Si(110) surface with all other surface sites capped by H, reaction Si2H5* → SiH* + SiH4(g) (elimination from an adsorbed fragment; the group's SiH3 leaves with one of its own H atoms) at two bonded surface atoms (Si-Si2H5 and Si-H), 1.25 nm² supercell
functional: r2SCAN+rVV10
zero-point vibrational contribution to the energy of reaction to the separated products: -0.07 eV